First-principles data

1. orthorhombic Sr₂Ti₂Bi₂OF₂ (Fmmm): r2SCAN unit-cell edge length a 5.806 Å, unit-cell edge length b 5.807 Å, unit-cell edge length c 21.68 Å
2. WC-type RuB, Ru-site In, 1 in 18: r2SCAN unit-cell edge length a 2.889 Å, unit-cell edge length c 2.843 Å, average distance from the dopant site to its 6 nearest neighbors 2.354 Å, relative change in volume per atom 2.211 %
3. monoclinic SnGe₄ (C2/m), Sn-site Al, 1 in 6: r2SCAN unit-cell edge length a 7.086 Å, unit-cell edge length b 4.091 Å, unit-cell edge length c 17.25 Å, average distance from the dopant site to its 4 nearest neighbors 2.563 Å, relative change in volume per atom -1.980 %
4. tetragonal CaRh₂GeP (I4mm), Ge-site In, 20% In: r2SCAN unit-cell edge length a 4.070 Å, unit-cell edge length c 10.34 Å, average distance from the dopant site to its 5 nearest neighbors 2.621 Å, relative change in volume per atom 2.262 %